Formula, Symmetry, Case, Theory, Remark, Result
Al4SbAs3, P-42m, "neutral Al-on-As antisite (site 2 of 2), under +1.5% of biaxial strain in the (001) plane, 64-atom cell", PBE, doubtful, cell spin magnetic moment 1.938 Bohr magnetons
PtSnSe4, "C2/m, No. 12", "2D slab, 1-layer slab", vdW-DF-cx, -, CBM depth below vacuum 4.75 eV